First-principles data

DFT (r2SCAN) predicts that trigonal Ba$_3$O$_9$ScSn$_2$ (P$\bar{3}$m1, no. 164) has a density of states within about 0.4 eV of the Fermi level of 0.615 states/eV per atom.

hybrid DFT (HSE06) gives the (10$\bar{1}$0) surface plane of trigonal Ca$_3$Mg$_4$Y$_2$ (P$\bar{3}$m1, no. 164) (9.5 Å slab) a calculated band gap of 0.00 eV.

r²SCAN+SOC gives the (110) surface plane of tetragonal AlRu$_4$Ta$_2$Ti (P4/mmm, no. 123) (8.7 Å slab) (remark: doubtful: it includes the strain energy of another functional's geometry) a surface energy of 2.47 J/m2.

DFT (r2SCAN) gives the (001) surface of RuNbO4 (P-421m) (11.5 Å film) a surface energy of 1.99 J/m2.

DFT-PBEsol predicts that O-site N (site 2 of 3) in orthorhombic AsLi$_2$NaO$_4$ (Pmn2$_1$, no. 31) (on 1 of 16 sublattice sites) has a net spin moment of the cell of 1 μB and a largest spin moment on one atom of 0.596 μB.

hybrid DFT (HSE06) predicts that the (001) surface plane of cubic AsRhS (P2$_1$3, no. 198) (5.8 Å slab) has a surface energy of 1.13 J/m2.

hybrid DFT (HSE06) gives the (110) surface plane of orthorhombic BiClO$_2$Pb (Cmcm, no. 63) (10.2 Å slab) a surface energy of 0.32 J/m2.

r²SCAN+rVV10 predicts that Al-site Ru in pseudobrookite-type Al$_2$O$_5$Ti (on 1 of 12 sublattice sites) has a substitution energy of 6.94 eV.